According to WC, rhombohedral Si4CGe3 in R3m has a N(E) within ~0.4 eV of EF of 0.078 states/eV per atom.
According to r²SCAN, Ge_In in hexagonal SbIn2Bi3 in P-6m2 (1 in 8) has a N(E) within ~0.4 eV of EF of 0.540 states/eV per atom.
According to r²SCAN, TaNb2V3N6 in Amm2 has a mass density of 8.660 g/cm³, a mean distance to the closest neighbouring atom of 2.113 Å, a unit cell dimension a of 5.395 Å, a b of 8.640 Å, a c-axis lattice parameter of 4.966 Å and a mean Nb–neighbor distance (6 nearest neighbors) of 2.166 Å.
According to PBEsol, Au_Ni (next to 8 Ni and 4 Pt) in tetragonal FePtNi6 in P4/mmm (16.7% Au) has a unit cell dimension a of 3.723 Å, a c-axis lattice parameter of 6.926 Å, a mean distance between the dopant and its 12 nearest neighbours of 2.649 Å and a change in average atomic volume of 7.782 %.
According to r²SCAN, monoclinic MgZn2Cd3O6 in Cm has an electron effective mass of 0.16 m0.
At the PBE level, the (100) surface of tetragonal MnFeNi2 in I-4m2 (7.0 Å film) (remark: not the ground state) shows a vacuum work function of 4.3 eV.
At the PBEsol level, the (100) surface of orthorhombic Sn2SSe in Pmn2_1 (4.1 Å film) shows an EA of 4.1 eV.
At the PBEsol level, IrPtPd2Si4 in Pm shows an E_form of -0.7 eV atom⁻¹.
At the r²SCAN level, a neutral Se vacancy (next to 3 Sb) in a sheet of InSbSe3 (35-atom cell, from the pure elements) shows an E_form of 1.6 eV.
According to MACE-MPA-0+D3(BJ) (machine-learned potential), the (10-10) surface of ZnO (11.2 Å film) has a specific surface energy of 1.2 J m-2.
At the PET-OMat-S (machine-learned potential) level, Fe2NiB3 in Cmcm shows a G_VRH of 140.3 GPa, a VRH Young's modulus of 356.0 GPa and a VRH Poisson's ratio of 0.269.
According to PET-MAD-S 1.6 (machine-learned potential), monoclinic Al6P3Sb2As in C2 has a volume of 24 Å3/atom.